Computed values

Calculations on Ba2PtAl (space group R3m) with PBEsol yield a modulus of rigidity (G) of 3 GPa and an elastic modulus of 10 GPa.
With r2SCAN, we obtain for Nd3FeO6 (space group Cmc21) a modulus of rigidity (G) of 55 GPa and an elastic modulus of 145 GPa.
Calculations on YHf2Ru3 (space group P-3m1) with r2SCAN yield a modulus of rigidity (G) of 86 GPa and an elastic modulus of 222 GPa.
Calculations on Pu4C2Cl5 (space group Immm) with r2SCAN yield a modulus of rigidity (G) of 26 GPa and an elastic modulus of 64 GPa.
Calculations on MgZnTi2O6 (space group R3) with r2SCAN yield a modulus of rigidity (G) of 81 GPa and an elastic modulus of 211 GPa.
With r2SCAN, we obtain for MgCdZn2Te4 (space group I-4) a modulus of rigidity (G) of 18 GPa and an elastic modulus of 48 GPa.
Calculations on SmRuC2 (space group Cmcm) with r2SCAN yield a modulus of rigidity (G) of 97 GPa and an elastic modulus of 246 GPa.
Calculations on rosiaite-type MnSb2O6 with r2SCAN yield a modulus of rigidity (G) of 59 GPa and an elastic modulus of 155 GPa.
Calculations on MoAlSi (space group P3212) with r2SCAN yield a modulus of rigidity (G) of 132 GPa and an elastic modulus of 321 GPa.
With r2SCAN, we obtain for Y4Ir3Ge (space group Pmm2) a modulus of rigidity (G) of 31 GPa and an elastic modulus of 85 GPa.
Calculations on Rb3LaF6 (space group P21/c) with r2SCAN yield a modulus of rigidity (G) of 10 GPa and an elastic modulus of 26 GPa.
Calculations on KVO2(SO4) (space group P212121) with r²SCAN+U yield a modulus of rigidity (G) of 16 GPa and an elastic modulus of 40 GPa.